DFT results

Task: estimate the PET-OMat-S (machine-learned potential) result for α-PtTi (+3.38% shear strain between [100] and [010]).
Answer: wavenumber of the lowest-lying optical phonon at the Brillouin zone centre (negative if imaginary) 64.34 cm-1

Task: estimate the PET-OMat-S (machine-learned potential) result for Hf4NbWAl6 in C2/m.
Answer: wavenumber of the lowest-lying optical phonon at the Brillouin zone centre (negative if imaginary) 35.20 cm-1

Q: What does GAM give for MoV4Zr in F-43m?
A: The wavenumber of the lowest-lying optical phonon at the Brillouin zone centre (negative if imaginary) is 171.8 cm-1.

Q: What does PET-MAD-S 1.6+D3(BJ) (machine-learned potential) give for SnCuLa3Se7 in P63 (-4.5% uniaxial strain along [11-20]) (remark: doubtful)?
A: The wavenumber of the lowest-lying optical phonon at the Brillouin zone centre (negative if imaginary) is 22.80 cm-1.

Task: estimate the LDA result for ZnHgS2 in P3m1.
Answer: wavenumber of the lowest-lying optical phonon at the Brillouin zone centre (negative if imaginary) 38.91 cm-1

Q: What does r2SCAN give for SrMg3O4 in Cmmm?
A: The wavenumber of the lowest-lying optical phonon at the Brillouin zone centre (negative if imaginary) is 132.1 cm-1.

Q: What does r2SCAN give for SnZn2GeN4 in I-4 (-1% uniaxial strain along [001])?
A: The wavenumber of the lowest-lying optical phonon at the Brillouin zone centre (negative if imaginary) is 156.2 cm-1, the lattice thermal conductivity at 300 K, averaged over x, y and z is 43.95 W/m·K, the in-plane (⊥ c) lattice thermal conductivity at 300 K is 42.65 W/m·K, the phonon thermal conductivity along the c-axis at 300 K is 46.55 W/m·K and the Tr(κ_L)/3 at 300 K with zero isotopic mass variance is 47.58 W/m·K.

Task: estimate the PBEsol result for SnAgMg6 in P4/mmm.
Answer: wavenumber of the lowest-lying optical phonon at the Brillouin zone centre (negative if imaginary) 66.98 cm-1, basal-plane resistivity due to electron-phonon scattering at 300 K 8.932 μΩ-cm, ρ_c (phonon-limited, 300 K) 8.308 μΩ-cm, electron-phonon interaction constant lambda 0.384 and mean free path of electrons at 300 K 13.06 nm

Task: estimate the LDA result for SnGe3Si6 in Imm2.
Answer: wavenumber of the lowest-lying optical phonon at the Brillouin zone centre (negative if imaginary) 58.15 cm-1

Q: What does rev-vdW-DF2 give for alpha-PtO2 in P63mc?
A: The wavenumber of the lowest-lying optical phonon at the Brillouin zone centre (negative if imaginary) is 31.12 cm-1, the lattice thermal conductivity at 300 K, averaged over x, y and z is 250.7 W/m·K, the in-plane (⊥ c) lattice thermal conductivity at 300 K is 374.3 W/m·K and the Tr(κ_L)/3 at 300 K with zero isotopic mass variance is 267.6 W/m·K.

Q: What does r2SCAN give for MnHfSc2 in P4/mmm (remark: doubtful: it relaxed to a cell whose proportions differ from the given one's by over 8%)?
A: The wavenumber of the lowest-lying optical phonon at the Brillouin zone centre (negative if imaginary) is 69.01 cm-1.

Q: What does PBEsol give for In5P4Sb in Cm (+1% uniaxial strain along [100])?
A: The wavenumber of the lowest-lying optical phonon at the Brillouin zone centre (negative if imaginary) is 40.27 cm-1.

Q: What does PBEsol give for Zn3Be3S5Se in P3m1?
A: The wavenumber of the lowest-lying optical phonon at the Brillouin zone centre (negative if imaginary) is 46.14 cm-1, the relative permittivity ε_r (electronic contribution, averaged over directions) is 5.908, the polarization-averaged long-wavelength refractive index is 2.431 and the signed birefringence (n_ε − n_ω) is 0.037.

Q: What does PBEsol give for V2Ca2O7 in P-1 (-1% biaxial strain in the (001) plane)?
A: The wavenumber of the lowest-lying optical phonon at the Brillouin zone centre (negative if imaginary) is 60.53 cm-1, the relative permittivity ε_r (electronic contribution, averaged over directions) is 4.105 and the polarization-averaged long-wavelength refractive index is 2.026.

Q: What does r2SCAN give for Mg3N2 in P-3m1?
A: The wavenumber of the lowest-lying optical phonon at the Brillouin zone centre (negative if imaginary) is 211.3 cm-1.

Task: estimate the PBEsol result for Cd3Hg2Se5 in R3m (+0.5% biaxial strain in the (10-10) plane).
Answer: wavenumber of the lowest-lying optical phonon at the Brillouin zone centre (negative if imaginary) 18.28 cm-1